Computed values

Calculations on a 2D sheet of MoSnSSe3 (space group No. 8) (2 monolayers) with PBE+D3(BJ) yield a work function of 5.34 eV.